DFT results

Calculations on Cl on O's site next to Fe on Ga's site in beta-Ga2O3 (C2/m) (charge +1, spin 5/2, on the O site with 3 Ga at a mean 1.91 Å and the Ga site with 6 O at a mean 2.00 Å, about C1 symmetry, nucleus: Cl with 2 Ga at 2.27 to 2.40 Å and 1 Fe at 2.40 Å, part of the defect, 2.4 Å from the atom with the most spin) with HSE06 (remark: the isotropic part lacks core polarization; in a test radical the isotropic part was over 25% off the all-electron value) yield a smallest-magnitude principal value of the ³⁵Cl hyperfine tensor of 4.79 MHz, an intermediate-magnitude principal value of the ³⁵Cl hyperfine tensor of 4.98 MHz and a largest-magnitude principal component of A(³⁵Cl) of 12.3 MHz.